Simulation summary

formula, system, method, remark, result
gaseous Ru(O2CH)2, name: bis(formato)ruthenium, ωB97M-V//ωB97X-D3(BJ), a ground state's spin is unsure, Ru(4d) character of the attached electron's orbital at the anion's equilibrium geometry 73 %; Ru(5s) character of the attached electron's orbital at the anion's equilibrium geometry 22 %; root-mean-square radius of the excess electron's orbital at the optimized anion geometry 1.5 angstrom
gaseous Ru(allyl)(CO)3, name: (allyl)tricarbonylruthenium, ωB97M-V//ωB97X-D3(BJ), -, Ru(4d) character of the attached electron's orbital at the anion's equilibrium geometry 43 %; C(2p) character of the attached electron's orbital at the anion's equilibrium geometry 30 %; C(2s) character of the attached electron's orbital at the anion's equilibrium geometry 10 %; O(2p) character of the attached electron's orbital at the anion's equilibrium geometry 9 %; fraction of the relaxed anion's excess-electron orbital outside the occupied free-atom shells 5 %; root-mean-square radius of the excess electron's orbital at the optimized anion geometry 1.9 angstrom
gaseous Ru(allyl)(cod), "name: (allyl)(1,5-cyclooctadiene)ruthenium", ωB97M-V//ωB97X-D3(BJ), -, Ru(4d) character of the attached electron's orbital at the anion's equilibrium geometry 86 %; H(1s) character of the attached electron's orbital at the anion's equilibrium geometry 6 %; C(2p) character of the attached electron's orbital at the anion's equilibrium geometry 6 %; root-mean-square radius of the excess electron's orbital at the optimized anion geometry 1.4 angstrom